Calculated properties

Crystal & Space group & System & Method & Remark & Result \\
\hline
β-Ga$_2$O$_3$ & C2/m, #12 & Sn–C defect pair (SnGa–CO), charge 0, spin 1/2, on the Ga site with 6 O at a mean 2.00 Å and the O site with 3 Ga at a mean 1.87 Å, about Cs symmetry, nucleus: Ga with 6 O at 1.95 to 2.11 Å, 3.36 Å from the atom with the most spin & r2SCAN on HSE06 geometries & this charge is never the stable one & e²qQ/h for ⁶⁹Ga 12.8 MHz; integrated spin magnetization in the atom's Voronoi volume -0.001 electrons \\
wurtzite GaN & - & vacancy–In defect pair (VGa–InGa), charge -1, spin 1, about Cs symmetry, nucleus: Ga with 4 N at 1.87 to 1.97 Å, 3.86 Å from the atom with the most spin & HSE06 & - & e²qQ/h for ⁶⁹Ga -26.5 MHz; asymmetry parameter of the electric-field-gradient (EFG) tensor 0.04; integrated spin magnetization in the atom's Voronoi volume -0.002 electrons; p-orbital spin population in the atom's PAW sphere -0.001 electrons \\
ordered Hf$_{0.5}$Zr$_{0.5}$O$_2$ & Pc, #7 & Ta–Ga defect pair (TaHf–GaHf), polar orthorhombic phase, Hf and Zr in alternate (001) planes, charge -1, spin 1/2, about C1 symmetry, nucleus: Ga with 6 O at 1.94 to 2.24 Å, part of the defect, 3.69 Å from the atom with the most spin & DD-PBE0 on HSE06 geometries & - & e²qQ/h for ⁶⁹Ga 8.81 MHz; integrated spin magnetization in the atom's Voronoi volume 0.000 electrons \\